| Formula | Symmetry | Functional | Result |
|---|---|---|---|
| Sr₂PtAu₃Ge₄ | P4̄m2 | r2SCAN | mean Bader effective charge QB of Sr 1.45 e; mean Bader effective charge QB of Pt -0.91 e; mean Bader effective charge QB of Au -0.88 e; mean Bader effective charge QB of Ge 0.16 e |
| Tl₂Cr₂AsS₆ | C2/m | r2SCAN | energy above the hull (EAH) 22 meV per atom; atomization energy per atom 3.55 eV/atom; ρ_calc 5.28 g/cm³; SOC-corrected formation energy -0.637 eV/atom |
| YScAgIn | F4̄3m | r2SCAN | atomic volume 23 Å3/atom |
| Sr₃Au₈ | Immm | r2SCAN | real part ε1 of the complex permittivity for 633 nm light -6.6; imaginary part of the dielectric function at 633 nm 9.6 |
| RaMn₂F₆ | P3̄1m | HSE06 | computed minimum direct energy gap 4.51 eV; computed electronic band gap Eg with SOC included 4.33 eV |
| MAX-phase V₂GaC | - | r2SCAN | second-order elastic constant C11 350 GPa; second-order elastic constant C12 76.5 GPa; second-order elastic constant C13 131 GPa; second-order elastic constant C33 327 GPa; second-order elastic constant C44 153 GPa |
| BaSbBr | P2₁/m | r2SCAN+rVV10 | formation energy from the elements -1.8 eV/atom |
| LiRhCu6 | P-6m2 | r2SCAN | mean ε2 over 800–2500 nm (interband only, no Drude term) 40 |
| La₃YPt₈ | R3m | r2SCAN | ⟨V_Bader⟩(La) 19.5 Å3; ⟨V_Bader⟩(Y) 14.9 Å3; ⟨V_Bader⟩(Pt) 20.3 Å3 |
| PdCu₅Ga₂ | Pbam | r2SCAN | absolute value of the nuclear quadrupole coupling constant of gallium 8.59 MHz; maximum gallium nuclear quadrupole resonance (NQR) frequency 4.41 MHz |
| MgHfFe₄ | F4̄3m | r2SCAN + SOC | Hf orbital magnetic moment (spin quantization axis along a) -0.046 μB; Fe orbital magnetic moment (spin quantization axis along a) 0.050 μB |
| ordered LaMg₀.₈Zn₀.₂ | P4/mmm | r2SCAN | ⟨V_Bader⟩(La) 31.3 Å3; ⟨V_Bader⟩(Mg) 29.7 Å3; ⟨V_Bader⟩(Zn) 29.3 Å3 |
| TlRa₂Cu₂CmO₇ | Pmm2 | r2SCAN+U | Vzz(Tl) -40.2 ×10²¹ V/m²; ηQ(Tl) 0.88; Vzz(Ra) -11.6 ×10²¹ V/m²; ηQ(Ra) 0.28; Vzz(Cu) -6.81 ×10²¹ V/m²; ηQ(Cu) 0.06 |
| GdFeC2 | Amm2 | r2SCAN | bulk elastic modulus 147 GPa |
| CsYbTe₄ | P4/nbm | r2SCAN+rVV10 | plasma energy 1.42 eV; vF,rms 1.96 ×10⁵ m/s; ρ0λ product 80.6 ×10⁻¹⁶ Ω m²; lowest free-carrier plasma energy 0.05 eV; ωp,max 1.74 eV; ρ0λ along the best axis 53.8 ×10⁻¹⁶ Ω m² |
| Ca₁₀Sn₆F | I4̄2m | r2SCAN | Im ε_inter at ħω = 0.5 eV 9.0; Im ε_inter at ħω = 0.75 eV 5.7; Im ε_inter at ħω = 1 eV 3.9; Im ε_inter at ħω = 1.25 eV 5.5; Im ε_inter at ħω = 1.5 eV 8.3; Im ε_inter at ħω = 2 eV 22 |